bare TiN(100), reaction Mo(CO)6 → Mo(CO)5* + CO* at a full inhibitor layer of 1,2,4-triazole (bound by triazole → C2H2N3* + ½ H2; 5.6 per nm²), 1.78 nm² cell, gas at 10 Pa
functional: transition-state theory on r2SCAN+rVV10
remark: not checked against measurements; from a constrained structure, not a true saddle; its electronic state is in doubt; the final products' energy is unknown; with estimated vibrations
log10 of the net rate per site in s⁻¹ at 150 °C, ignoring competing reactions: -47.0
log10 of the net rate per site in s⁻¹ at 250 °C, ignoring competing reactions: -38.4
log10 of the net rate per site in s⁻¹ at 350 °C, ignoring competing reactions: -32.5

bare (110) face of molybdenum, reaction C11H19O2* + H2 → Hthd + H* at a full inhibitor layer of 2,2,6,6-tetramethyl-3,5-heptanedione (enol) (bound by Hthd → C11H19O2* + ½ H2; 1.3 per nm²), 1.54 nm² surface unit cell, gas-phase pressure of 10 Pa
functional: transition-state theory on rev-vdW-DF2//r2SCAN+rVV10
remark: r2SCAN+rVV10 missed its lab check on layers' densities and losses; a bond of the adsorbed molecule is much longer than in the gas; a higher saddle may lie on the way
log10 of the net rate per site in s⁻¹ at 150 °C, ignoring competing reactions: -24.5
log10 of the net rate per site in s⁻¹ at 250 °C, ignoring competing reactions: -18.0
log10 of the net rate per site in s⁻¹ at 350 °C, ignoring competing reactions: -13.6
log10 of the net rate per site in s⁻¹ at 450 °C, ignoring competing reactions: -10.5

amorphous SiO2 with 4.1 OH per 100 Å² of surface, reaction [C7H5O2]* + Ru(tmm)(CO)3 → [C7H5O2]Ru(tmm)(CO)2* + CO (Ru(tmm)(CO)3 = tricarbonyl(trimethylenemethane)ruthenium) at a full inhibitor layer of benzoic acid (bound by PhCOOH + OH* → C7H5O2* + H2O; 3.4 per nm²), 1.45 nm² surface unit cell, gas-phase pressure of 10 Pa
functional: transition-state theory on r2SCAN+rVV10
remark: not checked against measurements; one patch of a glass that a learned potential made; the slab has a lower form; with estimated vibrations
Arrhenius activation energy referenced to the adsorbed state at 250 °C: 1.93 eV
log10(A / s⁻¹) for the reaction from the adsorbed state at 250 °C: 11.9
log10 k_fwd (k_fwd in s⁻¹, adsorbed reactant) at 250 °C: -6.7
decadic logarithm of the reverse reaction rate constant, k in s⁻¹, at 250 °C: 8.9
base-10 logarithm of the reactive sticking coefficient, 250 °C: -19.5

amorphous HfO2 with 6.7 OH per 100 Å² of surface, reaction HfCl4 → HfCl3* + Cl* at a full inhibitor layer of methanethiol (bound by MeSH + OH* → CH3S* + H2O; 3.3 per nm²), less one molecule per cell,, 1.19 nm² surface unit cell, gas-phase pressure of 10 Pa
functional: transition-state theory on HSE06-D3(BJ)//r2SCAN+rVV10
remark: not checked against measurements; one patch of a glass that a learned potential made; with estimated vibrations
log10 k_fwd (k_fwd in s⁻¹, adsorbed reactant) at 250 °C: 4.9

bare (110) face of tungsten, reaction C4H12NSi* → CH3* + C3H9NSi* at a full inhibitor layer of bis(dimethylamino)dimethylsilane (bound by SiMe2(NMe2)2 → SiC4H12N* + C2H6N*; 1.3 per nm²), surface cell area 1.48 nm²
functional: r2SCAN+rVV10
remark: this method missed its lab check on layers' densities and losses
energy barrier: 0.74 eV

a-MoO3 surface (4.1 OH nm⁻²) representing the native oxide of molybdenum, tricarbonyl(trimethylenemethane)ruthenium adsorbed on a full inhibitor layer of butanethiol (bound by BuSH + OH* → C4H9S* + H2O; 4.1 per nm²), surface cell area 1.46 nm²
functional: optB88-vdW//r2SCAN+rVV10
remark: not checked against measurements; one patch of a glass that a learned potential made
molecular adsorption energy (negative if bound): -0.98 eV

bare Ru(0001), reaction Ru(acac)3 → Ru(acac)2* + acac* (Ru(acac)3 = tris(acetylacetonato)ruthenium) at a full inhibitor layer of butanethiol (bound by BuSH → C4H9S* + ½ H2; 5.7 per nm²), 1.57 nm² cell
functional: r2SCAN+rVV10
remark: not checked against measurements; a surface atom is drawn up, over an unknown barrier; from a constrained structure, not a true saddle
transition-state level, with the zero of energy at the separated reactants: 6.35 eV
ETS − EIS, with the adsorbed state as initial state (IS): 7.12 eV
shift of the transition-state energy by the inhibitor, inhibited less uninhibited surface, each at its best site: 10.34 eV

OH-terminated disordered RuO2 layer on Ru(0001) at 3.8 OH/nm², modelling native ruthenium oxide, reaction O-H* + Hf(NMe2)4 → O-Hf(NMe2)3* + HNMe2 (Hf(NMe2)4 = tetrakis(dimethylamido)hafnium) at a full inhibitor layer of bis(dimethylamino)dimethylsilane (bound by SiMe2(NMe2)2 + H* → SiC4H12N* + C2H7N; 1.9 per nm²), 1.57 nm² surface unit cell, gas-phase pressure of 10 Pa
functional: transition-state theory on optB88-vdW//r2SCAN+rVV10
remark: not checked against measurements; from a constrained structure, not a true saddle; its electronic state is in doubt; one patch of a glass that a learned potential made; the top may be a constrained point on the way into the layer; with estimated vibrations
log10 of the net rate per site in s⁻¹ at 150 °C, ignoring competing reactions: -4.0
log10 of the net rate per site in s⁻¹ at 250 °C, ignoring competing reactions: -4.2
log10 of the net rate per site in s⁻¹ at 350 °C, ignoring competing reactions: -4.4

bare (111) face of copper, reaction [C5H7O2]* + Ru(chd)(CO)3 → [C5H7O2]Ru(chd)(CO)2* + CO (Ru(chd)(CO)3 = tricarbonyl(1,3-cyclohexadiene)ruthenium) at a full inhibitor layer of acetylacetone (enol) (bound by Hacac → C5H7O2* + ½ H2; 2.7 per nm²), less one molecule per cell,, 1.48 nm² surface unit cell, gas-phase pressure of 10 Pa
functional: transition-state theory on rev-vdW-DF2//r2SCAN+rVV10
remark: not checked against measurements; from a constrained structure, not a true saddle; with estimated vibrations
log10 k_fwd (k_fwd in s⁻¹, adsorbed reactant) at 250 °C: 2.8

non-crystalline Si3N4 with areal densities of 4.3 F and 4.3 NH per square nanometre, reaction Ru(EtCp)2 → Ru(EtCp)* + EtCp* (opening one of the surface's Si-N bonds; Ru(EtCp)2 = bis(ethylcyclopentadienyl)ruthenium), surface cell area 1.16 nm²
functional: rev-vdW-DF2//r2SCAN+rVV10
remark: r2SCAN+rVV10 missed its lab check on barriers; its edge-sharing tetrahedra may be unusually reactive; one patch of a glass that a learned potential made; the slab has a lower form
transition-state level, with the zero of energy at the separated reactants: 2.12 eV

wurtzite-structure (B4) CoO(0001) with 5.7 bridging OH per nm², standing in for the native oxide of cobalt, reaction MoCl5 → MoCl4* + Cl* at a full inhibitor layer of 3-hexyne (bound by hexyne + H* → C6H11*; 2.8 per nm²), less one molecule per cell,, surface cell area 1.40 nm²
functional: rev-vdW-DF2//r2SCAN+rVV10
remark: not checked against measurements; a surface atom is drawn up, over an unknown barrier; this method nearly closes the oxide's gap
ΔE_rxn (separated reactants → adsorbed products): -2.93 eV

a-Al2O3 with 7.2 F/nm², reaction Hf(NEtMe)4 → Hf(NEtMe)3* + NEtMe* (Hf(NEtMe)4 = tetrakis(ethylmethylamido)hafnium), surface cell area 2.22 nm²
functional: r2SCAN+rVV10
remark: this method missed its lab check on barriers; one patch of a glass that a learned potential made; the slab has a lower form
transition-state level, with the zero of energy at the separated reactants: -2.24 eV